First-principles data

We ran DFT-PBEsol on chalcopyrite AgInSe2 (I-42d) (-1% biaxial strain in the (001) plane) and found that its strain-induced change in total energy is 0.728 meV per atom and its average in-plane stress (σ_xx + σ_yy)/2 (tensile > 0) is -0.430 GPa.
When Al12CuIr3 (No. 25) (at 2.5 GPa) is calculated with DFT-r2SCAN, the average volume per atom is 15.0 A^3/atom.
When AlGaN2 (P3m1) is calculated with GW (G0W0 from PBE), the calculated energy band gap is 4.31 eV.
When VC (P-6m2) is calculated with MACE-MPA-0 (machine-learned potential) (remark: without LO-TO splitting), the ω_max(Γ) is 502 1/cm.
We ran DFT-PBE on Zn2CdTe3 (No. 156) ([1-100] axis strained uniaxially by +1%) (remark: doubtful) and found that its total (electronic + ionic) dielectric constant is 12.6.
When NiPtGeSi (No. 6) (-1.2% biaxial strain parallel to (001)) is calculated with DFT-PBE, the lattice parameter a is 5.410 Å, the length of lattice vector b is 3.512 Å, the c-axis lattice parameter is 6.079 Å, the ρ is 10.19 g/cm3, the mean nearest-neighbour distance is 2.380 Å and the minimum distance from Pt to its nearest neighbors is 2.441 Å.
We ran RPBE on rhombohedral perovskite AlBiO3 (-1% biaxial strain parallel to (0001)) and found that its electron effective mass m* is 0.40 m0.
When cubic caesium silver antimony chloride (shear strain of +3.6% between the [110] and [001] directions) is calculated with TPSS (remark: doubtful), the hole conductivity effective mass (directional harmonic mean) is 0.431 m0.